Al₄P₂AsSb (space group P4̄2m), uniaxial strain ε = -1.2% along [110] by PBE (remark: without LO-TO splitting) => highest zone-center phonon 392 cm-1
PdAgSn₈ (space group C222) by PET-OMat-S (machine-learned potential) (remark: without LO-TO splitting) => highest zone-center phonon 145 cm-1
NiRu (space group P4/mmm), on the lattice of NiFe by PBE (remark: without LO-TO splitting) => highest zone-center phonon 292 cm-1
InSbSe₃, two-dimensional crystal by MACE-MPA-0 (machine-learned potential) (remark: without LO-TO splitting) => highest zone-center phonon 221 cm-1
ScGa₃C₃ (space group P6̄m2), with the lattice vectors of ScIn₃C₃ by PBEsol (remark: without LO-TO splitting) => highest zone-center phonon 493 cm-1
cubic lanthanum aluminate (space group Pm3̄m) by MACE-MPA-0 (machine-learned potential) (remark: without LO-TO splitting) => highest zone-center phonon 623 cm-1
Cs2YAgF6 (space group Fm-3m), +3% biaxial strain in the (110) plane by r2SCAN (remark: without LO-TO splitting) => highest zone-center phonon 482 cm-1
Y₂HfGeO₇ (space group Cm), uniaxial strain ε = +1.6% along [010] by PBEsol (remark: without LO-TO splitting) => highest zone-center phonon 891 cm-1